Calculated properties

Within r2SCAN meta-GGA, O vacancy with added F near the amorphous HfO₂/amorphous In₂O₃ interface (z = 1.0 Å into amorphous HfO₂, with z = 0 at interface 1) (remark: one site in one model; shallow levels aren't counted) is found to have a lowest-formation-energy charge state across the whole amorphous In₂O₃ band gap of 1 e.